LDA gives a 2D sheet of LuTe3 (on the lattice of YTe3) a density of states within about 0.2 eV of the Fermi level of 0.267 states/eV per atom. PBEsol gives NiPtAg6Cu8 (space group Pm) (+1.2% biaxial strain in the (010) plane) a volume of 13.8 Å³/atom. WC+SOC gives a 2D sheet of NbSSe (+1.5% biaxial strain in its plane) a density of states within about 0.2 eV of the Fermi level of 0.956 states/eV per atom. PBE gives ordered In0.5Ga1.5O3 (space group Cm) (-1% uniaxial strain along [100]) a volume of 11.9 Å³/atom.